Simulation summary

O-vacancy defect near the interface of an amorphous Al₂O₃ film on amorphous InGaZnO₄, 6.6 Å into the amorphous InGaZnO4 from interface 2, total charge +1, reaction: H in the O vacancy → the vacancy + H on a nearby anion by HSE06 + transition-state theory with a kT/h prefactor (remark: one path at one site in one model; not checked against measurements) => log10 of the zero-point-corrected forward rate per second (at 125 °C) -6.4, log10 of the zero-point-corrected forward rate per second (at 400 °C) 1.7, log10 of the zero-point-corrected reverse rate per second (at 125 °C) -3.2, log10 of the zero-point-corrected reverse rate per second (at 400 °C) 3.6
a-InGaZnO₄ cooled at a rate of 3 × 10¹² K/s, O atom (bonded to 1 In, 1 Ga and 1 Zn at 1.86 to 2.08 Å), quenched, defect-free, sample ID 3 by LAK on r2SCAN geometries (remark: such values missed their lab check; a learned potential made the glass) => quadrupole coupling C_Q of ¹⁷O 4.09 MHz
single Cl-for-Zr substitution 1.1 Å under the terminating Si plane of ZrSi₂(021), axes c < a < b, Cl relaxes off the site by r2SCAN+rVV10 on rescaled rev-vdW-DF2 geometries (remark: the same calculation in rev-vdW-DF2 missed its lab check on pure metals; metastable, as the impurity lies over 1 eV lower away from the site) => substitution energy (Cl taken from gaseous HCl minus ½ H2, Zr returned to solid Zr) 6.10 eV, segregation energy (from the like site 4.6 Å deep, negative if this site is favored) 0.34 eV
formation of [Si(C₂H₄NO₂)(OH)₄]⁻ from [Si(C₂H₄NO₂)(OH)₃] and H₂O in aqueous solution with release of H⁺, ligand, in any protonation state: glycinate by r2SCAN-D4/SMD//B3LYP-D4 with no outer waters and a literature proton hydration energy (remark: the same calculation in ωB97M-V/SMD missed its lab check; the method's mean absolute error on like measurements is 4.0 log units) => pKa at 25 °C 8.8